According to SCAN, the neutral silicon vacancy (V_Si) (site 11 of 11) in monoclinic GeSi₁₁ [Cm, monoclinic] (36-site supercell, μ_Ge at the Ge-rich limit) (remark: doubtful: it includes the strain energy of another functional's geometry) has a formation energy E_f of 3.72 eV.
At the MACE-MPA-0 (machine-learned potential) level, the neutral silver vacancy (V_Ag) (9-fold site) in trigonal Zr₃Ag₄Ge₂ [P31m, trigonal] (supercell size: 27 atoms, reference: pure elements) shows a formation energy E_f of 0.15 eV.